PBEsol run on BaCa2P2 (space group P-3m1), (10-11) surface, 14.5 Å film finished: ionization potential = 3.30 eV
r²SCAN+D4 run on KIO2F2(100) surface (space group No. 29), 8.3 Å thick finished: ionization potential = 6.82 eV
r²SCAN+D4 run on Li2Ba2PSb (space group P-6m2), (11-20) surface, 4.7 Å film finished: ionization potential = 2.75 eV
HSE06 run on CsAuSe3 (space group C2/c), (001) surface, 3.5 Å film finished: ionization potential = 5.33 eV
rev-vdW-DF2 run on Sn2GeSe6 (space group No. 12), nanosheet, 1L finished: ionization potential = 5.98 eV
HSE06 run on AgAlO2, (100)-oriented film, around 11 angstroms thick, outermost silver swapped out for copper finished: ionization potential = 5.45 eV
r²SCAN run on MgSnN2(110) surface (space group No. 122), 8.5 Å thick finished: ionization potential = 5.28 eV
r²SCAN run on Hf2Pt2InSb(110) surface (space group No. 122), 4.5 Å thick finished: ionization potential = 4.13 eV
HSE06 run on In6HgTe4 (space group P-1), (110) surface, 4.0 Å film (remark: doubtful: this k-mesh is coarse for a metal) finished: ionization potential = 4.91 eV
rVV10 run on MgPb2I6 (space group No. 12), nanosheet, 3 monolayers finished: ionization potential = 6.14 eV
HSEsol run on MgCdHg3S5(11-20) surface (space group No. 160), 6.2 Å thick finished: ionization potential = 6.30 eV
HSE06 run on HgZn4S3Te2(11-20) surface (space group No. 160), 4.1 Å thick finished: ionization potential = 6.29 eV
r²SCAN run on CdHgS2(100) surface (space group No. 115), 10.4 Å thick finished: ionization potential = 5.95 eV
r²SCAN+rVV10 run on LaNiO6I(11-20) surface (space group No. 149), 5.2 Å thick finished: ionization potential = 6.21 eV
r²SCAN run on orthorhombic perovskite YGaO3(100) surface, 8.3 Å thick finished: ionization potential = 6.42 eV
PBEsol run on ε-HFeO2(100) surface, 8.3 Å thick (remark: doubtful) finished: ionization potential = 5.57 eV
r²SCAN+rVV10 run on M-YTaO4(110) surface (space group No. 15), 4.7 Å thick finished: ionization potential = 6.50 eV
HSE03 run on BeZnTe2(010) surface (space group No. 26), 21.4 Å thick finished: ionization potential = 5.39 eV
PBEsol+D3 run on In5P2As2Sb(010) surface (space group No. 8), 4.3 Å thick finished: ionization potential = 5.10 eV
BEEF-vdW run on NiGaF6(10-10) surface (space group No. 148), 7.1 Å thick finished: ionization potential = 9.29 eV
HSE06+D3(BJ) run on VSnS4 (space group C2/m), sheet, 1 layer (remark: doubtful) finished: ionization potential = 6.73 eV
r²SCAN run on RbPS3(110) surface (space group No. 71), 10.7 Å thick finished: ionization potential = 5.41 eV
LDA run on Pb2SeO4F2(110) surface (space group No. 15), 8.7 Å thick finished: ionization potential = 6.16 eV
r²SCAN+D4 run on Rb3OI (space group P63/mmc), (11-20) surface, 11.6 Å film finished: ionization potential = 1.52 eV
HSE06 run on MgHg2ZnS4(11-20) surface (space group No. 160), 4.0 Å thick finished: ionization potential = 6.53 eV
PBEsol run on Rb2ZrCl4Br2 (space group C2/m), (010) surface, 14.5 Å film finished: ionization potential = 6.95 eV
BEEF-vdW run on La2NBi(100) surface (space group No. 129), 4.8 Å thick finished: ionization potential = 3.41 eV
HSE06 run on Sc3MoN4 (space group P2/c), (010) surface, 12.4 Å film finished: ionization potential = 2.03 eV
r²SCAN run on NaAlSe2 (space group I4/mcm), (100) surface, 11.3 Å film finished: ionization potential = 6.39 eV
PBEsol run on LaCoN3(010) surface (space group No. 12), 4.0 Å thick finished: ionization potential = 3.10 eV
PBEsol run on Ra2MgF6(100) surface (space group No. 139), 6.1 Å thick finished: ionization potential = 7.42 eV
r²SCAN+D3(BJ)-ATM+SOC run on InS (space group R-3m), sheet, 2 layers finished: ionization potential = 6.33 eV